{"formula": "C4NbScTiZr", "sg": "Imma, No. 74", "xc": "PET-OMAD-S (machine-learned potential)", "volume [Å^3/atom]": 11}
{"formula": "SeSn3Te2", "sg": "P-3m1, No. 164", "xc": "MGGAC", "remark": "doubtful: the gap is so narrow that the bands may be crossed or inverted", "calculated min. direct gap [eV]": 0.123}